Computed values

Compound; Theory; Valence band lineup (MgCl2 measured from MoS2) [eV]; Conduction band lineup (MgCl2 measured from MoS2) [eV]
P-3m1 MgCl2(0001) on P63/mmc MoS2(0001), fit 2; r2SCAN+rVV10 with HSE06 band edges; -3.25; 2.31